- initially bare 4H-SiC(11-20), after adsorbing 14.9 HCl per nm², 1.07 nm² cell: HSE06//r2SCAN+rVV10 (remark: a rebuilt layer, which a real surface needn't reach; r2SCAN+rVV10 missed its lab check on level shifts) vacuum-referenced VBM of the slab's upper half -7.75 eV, LUMO level of the upper half of the slab relative to vacuum -3.75 eV